Simulation summary

gas-phase abstraction Al(N(CH3)2)3 + CH3 → Al(CH3NCH2)(N(CH3)2)2 + CH4 by r2SCAN-D4//ωB97X-D3(BJ) → ΔH_rxn at 298 K -59.3 kJ mol⁻¹
gas-phase ligand-exchange reaction Ga(CH3)F2 + Al(CH3)3 → Ga(CH3)2F + Al(CH3)2F by r2SCAN-D4//ωB97X-D3(BJ) (remark: not checked against measurements) → ΔH_rxn at 298 K -97.7 kJ mol⁻¹